According to DFT-HSE06, substitutional N (N_Si) in Si (elemental silicon) (charge 0, spin 1/2, about C3v symmetry, nucleus: Si with 4 Si at 2.35 to 2.36 Å, 5.83 Å from the atom with the most spin, mean of 3 alike) has a Voronoi atomic spin population ρ of 0.018 electrons, a s-orbital spin population in the atom's PAW sphere of 0.002 electrons and a net p-electron spin within the atom's projector augmented-wave sphere of 0.006 electrons.